First-principles data

Formula, Case, Functional, Remark, BE(W 4f7/2) relative to the Fermi edge with single-line experimental calibration [eV], ΔEB(W 4f7/2) relative to the substrate line [eV]
uncovered (110) face of tungsten, "surface W atom (bonded to H and 10 W, and to 2 C of the adsorbate; 0.1 Å above the adsorbate-free surface's top heavy atom) beside reacted acetic acid (split into C2H4O (on W) and O (on W)), areal coverage of 0.88 per square nanometer", PBEsol ΔSCF on r2SCAN+rVV10 geometries, "its lab check passed, but had no case like this; other products may be lower", 31.27, -0.12